DFT results

When the reaction O-H* + HfCp(NMe2)3 → O-Hf(C5H5)(NMe2)2* + HNMe2 (HfCp(NMe2)3 = (cyclopentadienyl)tris(dimethylamido)hafnium) on Si(100)-(2×1) with one Si–OH and one Si–H per dimer and all Si–OH sites along the same edge of the row (surface cell area 1.18 nm², p = 10 Pa) is calculated with transition-state theory on optB88-vdW//r²SCAN+rVV10 (remark: r2SCAN+rVV10 missed its lab check on sticking probabilities), the log10(k_rev/s⁻¹) at 250 °C is 7.8 and the log10 of the reaction probability at 250 °C is 0.0. When the reaction Hf(NMe2)4 → C8H23HfN4* + H* (by C-H scission, on the surface's metal atoms; Hf(NMe2)4 = tetrakis(dimethylamido)hafnium) at a full inhibitor layer of aniline (bound by aniline → C6H6N* + ½ H2; 4.0 per nm²) on O-precovered Ru(0001) (θ = 0.25 ML, hcp hollows, 2×2 structure) (surface cell area 1.76 nm², p = 10 Pa) is calculated with transition-state theory on rev-vdW-DF2//r²SCAN+rVV10 (remark: not checked against measurements; a product has no bond to the surface, and might desorb; with estimated vibrations), the log10(k_rev/s⁻¹) at 250 °C is 7.7. When the reaction [C4H9S]* + InMe3 → Me* + [C4H9S]InMe2 (InMe3 = trimethylindium) at a full inhibitor layer of butanethiol (bound by BuSH → C4H9S* + ½ H2; 5.6 per nm²) on bare TiN(100) (1.78 nm² cell, gas at 10 Pa) is calculated with transition-state theory on r²SCAN+rVV10 (remark: not checked against measurements; from a constrained structure, not a true saddle; in the adsorbed product the ligand only bridges to the surface; other bonds change too; the constraint may raise the top; the reference layer relaxed to a lower form; with estimated vibrations), the log10(k_rev/s⁻¹) at 250 °C is 8.3. When the reaction HfCl4 → HfCl3* + Cl* on amorphous Al2O3 bearing 7.2 fluorine atoms per square nanometer (surface cell area 1.11 nm², p = 10 Pa) is calculated with transition-state theory on ωB97M-V//r²SCAN+rVV10 (remark: r2SCAN+rVV10 missed its lab check on sticking probabilities; an unconfirmed saddle; one patch of a glass that a learned potential made; the slab has a lower form; with estimated vibrations), the log10(k_rev/s⁻¹) at 250 °C is 9.3.